Simulation summary

zinc-blende Si0.5Ge0.5, Fe_Si center, an ordered alloy, net spin 4 μB at charge 0 and 5 μB at charge -1 by HISS (remark: the spin is unsure; this method missed its lab check) => (−1/0) charge transition level above the VBM 0.24 eV, (−1/0) charge transition level below the CBM 1.11 eV
ruthenium interstitial in amorphous SiBCN with 8% hydrogen, mean over cells' lowest sites by DD-PBE0 on r²SCAN geometries (remark: not checked against measurements; the glass is a bond-switching model; the guest binds to a flaw of the glass in some cells; charge or spin leaves the guest in some cells; this method may prefer other sites; inside a band) => (+3/+4) charge transition level above the VBM -0.24 eV
alpha-quartz O2Si, Y_Si center by r²SCAN with HSE06 band edges + a polaron self-interaction correction (remark: a charge may not be stable; less sure for a partly filled d or f shell; the host's gap may be too narrow; the carriers probably lie mostly on the host's atoms; this method missed its lab check) => (−1/0) charge transition level above the VBM 2.81 eV, (−1/0) charge transition level below the CBM 4.98 eV
GaAl7N8 (space group Cm), W on Al's site, an ordered alloy, on the 4b site with 4 N neighbours at a mean 1.89 Å by r²SCAN with HSE06 band edges (remark: spin-orbit coupling matters here, and is left out; less sure for a partly filled d or f shell; a charge may not be stable; the host's gap may be too narrow) => (−1/0) charge transition level above the VBM 4.91 eV, (−1/0) charge transition level below the CBM 0.32 eV, (−2/−1) charge transition level above the VBM 5.01 eV, (−2/−1) charge transition level below the CBM 0.21 eV